We ran GGA-PBE on tetragonal InTe [I4/mcm] (-2.25% uniaxial strain along [110]) and found that its E(ε) − E(0) is 1.990 meV per atom and its uniaxial normal stress (compression negative) is -0.736 GPa. When LaTaN2F2 [Cmc2_1, orthorhombic] (strained +2.25% in shear between [001] and [010]) is calculated with CHGNet 0.3.0 (machine-learned potential), the E(ε) − E(0) is 0.591 meV per atom and the σ_shear is 0.570 GPa.